{"formula": "Al1 Sb1", "sg": "Cm", "xc": "r2SCAN", "remark": "doubtful", "DOS near EF (about ±0.2 eV) [states/eV per atom]": 0.257}
{"formula": "Al2 Co1 Hf1", "sg": "Cmcm", "xc": "HISS", "DOS near EF (about ±0.2 eV) [states/eV per atom]": 0.327}